Computed values

- CoPO3F (space group P6_3mc): r2SCAN+rVV10 maximum atomic magnetic moment μ_max 2.61 Bohr magnetons, saturation magnetization 0.00 T
- CaSe2 (space group Pnnm): DFT-PBE magnetic moment per atom 0.00 Bohr magnetons per atom
- Li6NiCl8 (space group Fm-3m): DFT-r2SCAN V/N 17.6 A^3/atom
- ThSbAs (space group P4/nmm): r2SCAN+rVV10 V/N 26.4 A^3/atom
- titanium(II) fluoride (space group Fm-3m): DFT-r2SCAN maximum atomic magnetic moment μ_max 1.46 Bohr magnetons, saturation magnetization 0.00 T, E(lowest non-FM order) − E(FM) -2.6 meV per magnetic atom
- Cd2CrVO6 (space group P21/c): r2SCAN+U theoretical energy gap 1.00 eV
- HgFe2VO6 (space group P-1): r2SCAN+U magnetic moment per atom 0.00 Bohr magnetons per atom
- CaScNi3Si4 (space group Cmcm): DFT-r2SCAN theoretical density 4.63 g/cm³, decomposition energy (negative if stable) 12 meV/atom, crystal binding energy relative to isolated atoms 5.01 eV/atom, Fermi-level density of states 0.37 per eV per atom
- Cs2NaInSb2 (space group Ibam): r2SCAN+rVV10 magnetic moment per atom 0.00 Bohr magnetons per atom
- Li2CeSi2 (space group I4/mmm): DFT-PBE magnetic moment per atom 0.00 Bohr magnetons per atom
- KAg(CN)2 (space group R-3): DFT-HSE06 theoretical energy gap 4.05 eV
- ScMo2N4 (space group Pnnm): DFT-r2SCAN V/N 11.3 A^3/atom
- CsAuO2 (space group Cmcm): r2SCAN+rVV10 theoretical density 6.33 g/cm³, decomposition energy (negative if stable) -79 meV/atom, crystal binding energy relative to isolated atoms 3.44 eV/atom
- potassium hexafluoroarsenate(V) (space group Fm-3m): DFT-r2SCAN theoretical density 2.27 g/cm³, decomposition energy (negative if stable) 30 meV/atom, crystal binding energy relative to isolated atoms 3.74 eV/atom
- disodium acetylide (space group P4_2/mnm): DFT-r2SCAN formation energy per atom 0.17 eV/atom [lab value: Na2C2 (I41/acd): formation enthalpy 17.18 kJ/mol, or 0.04451 eV/atom (298 K)]
- Sr2Ca5Ir3N8 (space group P4mm): DFT-r2SCAN magnetic moment per atom 0.06 Bohr magnetons per atom